Calculated properties

* gaseous LaCl3(thf)⁺, doublet, cation of: trichloro(tetrahydrofuran)lanthanum: ωB97X-D3(BJ) Hirshfeld charge on the La atom 0.96 e, least positive Hirshfeld charge on one Cl atom -0.26 e, most positive Hirshfeld charge on one Cl atom -0.05 e, Hirshfeld charge on the tetrahydrofuran ligand 0.39 e, Hirshfeld spin population on the La atom 0.01, lowest Hirshfeld spin population on one Cl atom 0.00